Simulation summary

Within r2SCAN ΔSCF on r2SCAN+rVV10 geometries, a surface O atom (bonded to Si, and to Si of the adsorbate; level with the adsorbate-free surface's top heavy atom) beside the adsorbed product of the step O-H* + SiH(NMe2)3 → O-Si(NMe2)3* + H2 on silanol-terminated SiO2 (α-cristobalite, (101) face) with 4.9 single ≡Si–OH sites per nm² (adsorption density 0.61 nm⁻²) (remark: its lab check passed, but had no case like this; the product may have lower forms) is found to have a core-level O 1s binding energy (from the vacuum level of the adsorbate-free surface, calibrated to one measured line) of 537.52 eV, a core-level O 1s binding-energy shift (relative to the substrate's own line) of -0.46 eV, an initial-state part of the O 1s shift (relative to the substrate's own line) of -0.31 eV and a final-state (screening) part of the O 1s shift (relative to the substrate's own line) of -0.15 eV.